Task: estimate the r2SCAN molecular dynamics result for the recoil ejection of CuS from the surface of copper (111) (clean starting surface, added sulfur coverage 1.5 nm⁻²) (recoil of 9.019 eV along the outward normal given to the entire CuS group with the ligands it shares with neighbours, 9 Cu–Cu and 2 S–Cu surface bonds, Cu 1.60 Å beneath the top atom, cell area 0.66 nm², 0 K, one trajectory).
Answer: magnetic moment enclosed by the atom-centred spheres of the CuS at a simulation time of 13.61 fs 0.00 μ_B, magnetic moment enclosed by the atom-centred spheres of the CuS at a simulation time of 26.54 fs 0.00 μ_B, magnetic moment enclosed by the atom-centred spheres of the CuS at a simulation time of 39.99 fs 0.00 μ_B, magnetic moment enclosed by the atom-centred spheres of the CuS at a simulation time of 57.45 fs 0.00 μ_B, magnetic moment enclosed by the atom-centred spheres of the CuS at a simulation time of 74.33 fs 0.00 μ_B and magnetic moment enclosed by the atom-centred spheres of the CuS at a simulation time of 95.02 fs 0.38 μ_B